DFT results

We ran r2SCAN, for the best-conducting or the mean polarisation on Hf2N3Ta (P63/mmc, #194) (remark: above a zero of ε1 at 0.63 eV that is too damped to count) and found that its lowest plasmon energy ħω_p (highest-conductivity or averaged polarization) is 16.46 eV.
We ran HSE06 on zirconium oxide sulfide (Pnma, #62) and found that its optical birefringence at a wavelength of 193 nm based on the HSE06 electronic structure is 0.059 and its HSE06 refractive index at 193 nm is 2.49.
We ran r2SCAN on C9Hf14Zr2 (R-3m, #166) and found that its formation energy from the elements is -0.8 eV/atom.
We ran HSE06+D3 on SrGeAs2 (I-42d) and found that its formation energy from the elements is -0.6 eV/atom.
We ran r2SCAN on AlCu2GaO4(111) surface (C2/m, #12) and found that its ionization potential is 4.8 eV.
When cadmium orthovanadate (P21/c, #14) is calculated with r2SCAN, the magnetic moment per atom is 0.0 μB/atom.
When KBaBiUO7 (Imma) (temperature: 900, bands: hse06, carriers: electrons, doping: 19) is calculated with r2SCAN's bands fitted to HSE06's (with spin-orbit coupling), the electronic band gap used (HSE06 hybrid functional, spin-orbit effects included) is 2.59 eV.
When AsCo3Ni4Si13 (R3, #146) is calculated with r2SCAN, the magnetic moment per atom is 0.0 μB/atom.